[r²SCAN with HSE06 band edges] S2SeZn3 in No. 9, substitutional Ce on the Zn site (CeZn), 4a site at (0.02, 0.24, 0.5) (remark: further charges may be stable): unpaired electrons (charge +2) = 0.00, unpaired electrons (charge +1) = 1
[r²SCAN+rVV10 with HSE06 band edges] In2Se2S in I41md, interstitial H: unpaired electrons (charge +1) = 0.00, unpaired electrons (charge 0) = 1, unpaired electrons (charge -1) = 0.00
[r²SCAN+rVV10 with HSE06 band edges] tetragonal BiClO in No. 129, substitutional vanadium on the Bi site: unpaired electrons (charge +2) = 0.00, unpaired electrons (charge +1) = 1, unpaired electrons (charge 0) = 2, unpaired electrons (charge -1) = 3
[r²SCAN+rVV10 with HSE06 band edges] Ba3Cs2Cu2S10Sb2 in No. 12, substitutional As on the S site (AsS), Wyckoff position 8j (0.06, 0.14, 0.74) (remark: further charges may be stable): unpaired electrons (charge +1) = 2, unpaired electrons (charge 0) = 1, unpaired electrons (charge -1) = 0.00